{"formula": "LiAuZn2(110) slab", "sg": "Fm-3m, No. 225", "xc": "r²SCAN", "γ_surf [J m-2]": 1.02}
{"formula": "MgGa2SiAs4(110) slab", "sg": "I-4, No. 82", "xc": "r2SCAN+rVV10", "γ_surf [J m-2]": 0.96}
{"formula": "CdZn3Se4", "sg": "C2", "case": "(102) surface", "xc": "r2SCAN+rVV10", "γ_surf [J m-2]": 0.52}
{"formula": "Li2Ga3N3H2(01-12) slab", "sg": "R3m, No. 160", "xc": "r²SCAN", "γ_surf [J m-2]": 1.42}
{"formula": "InGeTe2(110) slab", "sg": "P21/c, No. 14", "xc": "r2SCAN+rVV10", "γ_surf [J m-2]": 0.19}
{"formula": "LiGeTe2(100) slab", "sg": "P-1, No. 2", "xc": "r²SCAN", "γ_surf [J m-2]": 0.14}
{"formula": "BePt4S5", "sg": "P42/m", "case": "(211) surface", "xc": "r²SCAN", "γ_surf [J m-2]": 0.83}
{"formula": "copper aluminum disulfide (CuAlS2)", "sg": "Pna21, No. 33", "case": "(110) surface plane", "xc": "r²SCAN", "remark": "may be polar", "γ_surf [J m-2]": 0.69}
{"formula": "Mg6Cd2SeS7(001) slab", "sg": "I4/mmm, No. 139", "xc": "r²SCAN", "γ_surf [J m-2]": 0.43}
{"formula": "Sc4ZrP5(10-13) slab", "sg": "P63/mmc, No. 194", "xc": "r²SCAN", "γ_surf [J m-2]": 1.52}
{"formula": "MgAs2(100) slab", "sg": "I4122, No. 98", "xc": "r2SCAN+rVV10", "γ_surf [J m-2]": 0.81}
{"formula": "Cs9Sc(BO3)4(21-1) slab", "sg": "C2, No. 5", "xc": "r²SCAN", "γ_surf [J m-2]": 0.19}